DFT results

Formula  Symmetry  Case  Method  Tensile surface stress averaged over directions [N/m]
L12 Ni3Ge  -  (111) surface plane, outermost layer Ni3Ge, subsurface Ni3Ge  DFT (r2SCAN)  3.4
Te3 Zr1  P2_1/m  (10-1) surface plane, outermost layer Te, subsurface 2 Te  r²SCAN+rVV10  -0.3
Ba3Nb5O15  P4/mbm  (101) surface, ending in O (out of NbO2) over Nb (out of NbO2), 2 O (out of NbO2), BaO2, NbO (out of NbO2), BaNbO3 and NbO2  DFT (r2SCAN)  1.0
Cr3 Ge1  Pm-3n  (110) surface plane, outermost layer a half-occupied layer of Ge, subsurface Cr  DFT (r2SCAN)  -0.6
Cr1 F1 O4 Y1  C2/m  (110) surface plane, outermost layer F, subsurface O  DFT (r2SCAN)  0.2
Ti2MoC2  C2/m  (20-1) surface, ending in Mo over Ti2C2  DFT (r2SCAN)  1.8
Ca1 Pt1 Si3  I4mm  (100) surface plane, outermost layer Ca1 Pt1 Si3, subsurface Ca1 Pt1 Si3  DFT (r2SCAN)  1.5
Hf3NiSb7  Pnma  (001) surface, ending in Sb over HfNiSb, Sb and Sb  DFT (r2SCAN)  0.2
Hf2GaSb3  P-4m2  (001) surface, ending in Sb over Hf  DFT (r2SCAN)  0.1
Ir3 Si7  Im-3m  (211) surface plane, outermost layer a half-occupied layer of Si, subsurface 2 Si  DFT (r2SCAN)  0.2
BaCaZn2Ge2  P-3m1  (10-11) surface, ending in half a plane of Ca over Zn  DFT (r2SCAN)  1.1
alpha-NiMoO4  C2/m  (110) surface plane, outermost layer a half-occupied layer of O, subsurface Mo  r²SCAN+U  1.1
Ir1 O4 Sr1  C2/c  (010) surface plane, outermost layer SrO2, subsurface Ir  DFT (r2SCAN)  0.2
ScAu  Pm-3m  (110) surface, ending in ScAu over ScAu  DFT (r2SCAN)  2.1
C8H40N4O16P4  P21/c  (011) surface, ending in H (out of 4 H) over CH2 (out of CH3O2), H (out of HN), half a plane of H, H, C, N (out of HN), HO2 (out of CH3O2), 2 H, H, 3 H (out of 4 H) and CO  r²SCAN+rVV10  0.0
Ga2 O4 V1  Imma  (101) surface plane, outermost layer a half-occupied layer of V, subsurface Ga  DFT (r2SCAN)  2.4